DFT results

compound	symmetry	case	theory	remark	result
(110) TiNbMnRu surface	#99	10.7 Å thin film	r2SCAN+rVV10	-	DOS near EF (about ±0.2 eV) 0.638 states/eV per atom
MgAlGaO₄	#8	-	GW (G₀W₀@HSE06)	-	calculated band gap 6.42 eV
(11-20) ordered Mg₀.₂Cd₀.₈Te surface	#160	6.9 Å thin film	r2SCAN meta-GGA	-	IP 5.58 eV
Hf₃Rh₂NiGa₂Al	#8	neutral point defect Nᵢ, 27-site supercell	r2SCAN+SOC	-	DOS near EF (about ±0.4 eV) 0.447 states/eV per atom
(100) CoPt₄Ni₄ surface	#139	11.9 Å thin film	HISS	doubtful: it includes the strain energy of another functional's geometry	surface energy per unit area 1.72 J/m²
Hf3Rh4In	R-3m	neutral O interstitial, 32-atom cell	DFT (PBEsol)	-	DOS near EF (about ±0.4 eV) 0.632 states/eV per atom
Cs₃MnI₅	#140	point defect Ra_Cs (10-fold site), sublattice concentration 1/12	r2SCAN meta-GGA	-	total spin moment ms of the cell 19 μB; maximum local spin moment 4.408 μB
Rh3Ga2S2	R-3m	-	HSE06 hybrid DFT	-	calculated band gap 0.00 eV